Task: estimate the linear response in r²SCAN result for Nb2SnC MAX phase (P6_3/mmc).
Answer: electron-phonon coupling λ in r2SCAN 0.47